oxygen vacancy in amorphous mixed Ga–Zn oxide, metal ratio Ga:Zn = 1:2, averaged over sites by HSE06 (relaxed in HSE06) + transition-state theory with r²SCAN prefactors (remark: a learned potential made the glass; not checked against measurements) => log10 of the lowest-barrier hop's rate per second (charge +2, the vacancy moves, at 100 °C) 2.5, log10 of the lowest-barrier hop's rate per second (charge +2, the vacancy moves, at 250 °C) 5.5
interstitial H in loosely packed, low-density amorphous InGaZnO4 (5.53 g/cm³), averaged over sites by DD-PBE0 + transition-state theory with r²SCAN prefactors (remark: a learned potential made the glass; not checked against measurements; in r2SCAN it would probably ionise first at some sites) => log10 of the lowest-barrier hop's rate per second (charge -1, H moves among the metals, at 100 °C) 1.4, log10 of the lowest-barrier hop's rate per second (charge -1, H moves among the metals, at 250 °C) 4.7, log10 of the lowest-barrier hop's rate per second (charge -1, H moves among the metals, at 400 °C) 6.6
oxygen vacancy in amorphous mixed In–Mg oxide, metal ratio In:Mg = 5:1, averaged over sites by HSE06 (relaxed in HSE06) + transition-state theory with r²SCAN prefactors (remark: a learned potential made the glass; not checked against measurements) => log10 of the lowest-barrier hop's rate per second (charge +2, the vacancy moves, at 100 °C) 4.7, log10 of the lowest-barrier hop's rate per second (charge +2, the vacancy moves, at 250 °C) 7.1, log10 of the lowest-barrier hop's rate per second (charge +2, the vacancy moves, at 400 °C) 8.4
V_O+2H complex in a-InGaO (In:Ga = 1:1), averaged over sites by HISS + transition-state theory with r²SCAN prefactors (remark: a learned potential made the glass; not checked against measurements) => log10 of the lowest-barrier hop's rate per second (charge 0, from two H on metals to one H on metal and a hydroxyl, at 100 °C) -5.1, log10 of the lowest-barrier hop's rate per second (charge 0, from two H on metals to one H on metal and a hydroxyl, at 250 °C) 0.1
H at an interstitial site in amorphous In-Ga-Zn oxide (In:Ga:Zn = 10:1:1 at. ratio), averaged over sites by r²SCAN + transition-state theory (remark: a learned potential made the glass; not checked against measurements; in r2SCAN it would probably ionise first at some sites) => log10 of the lowest-barrier hop's rate per second (charge -1, H moves among the metals, at 100 °C) 2.0
an O vacancy holding two H in amorphous In-Zn oxide (In:Zn = 1:5), mean over sites by HSE06 (relaxed in HSE06) + transition-state theory with r²SCAN prefactors (remark: a learned potential made the glass; not checked against measurements; in r2SCAN it would probably ionise first at some sites; a larger cell would probably lower r2SCAN's barrier at most sites) => log10 of the lowest-barrier hop's rate per second (charge 0, from two H on metals to H2, at 100 °C) -4.6, log10 of the lowest-barrier hop's rate per second (charge 0, from two H on metals to H2, at 250 °C) 0.6
molecular O2 at an interstitial site in a-In-Ga-O (In:Ga atomic ratio 1:5), average over sites adjacent to voids by HSE06 (relaxed in HSE06) + transition-state theory with r²SCAN prefactors (remark: a learned potential made the glass; not checked against measurements; only 4 of 8 sites gave a value; it may sooner change its charge at most sites; a lower hop is often missed; one hop doesn't show how mobile it is) => log10 of the lowest-barrier hop's rate per second (charge 0, O2 moves to another place, at 100 °C) -15.3, log10 of the lowest-barrier hop's rate per second (charge 0, O2 moves to another place, at 250 °C) -7.4, log10 of the lowest-barrier hop's rate per second (charge 0, O2 moves to another place, at 400 °C) -3.0
O at an interstitial site in amorphous In-Ga-Zn oxide (In:Ga:Zn = 2:1:3 at. ratio), averaged over sites by HISS + transition-state theory with r²SCAN prefactors (remark: a learned potential made the glass; not checked against measurements; it may sooner change its charge at some sites; a lower hop is often missed) => log10 of the lowest-barrier hop's rate per second (charge -2, the spare oxide ion moves on, at 100 °C) -0.9, log10 of the lowest-barrier hop's rate per second (charge -2, the spare oxide ion moves on, at 250 °C) 3.1, log10 of the lowest-barrier hop's rate per second (charge -2, the spare oxide ion moves on, at 400 °C) 5.3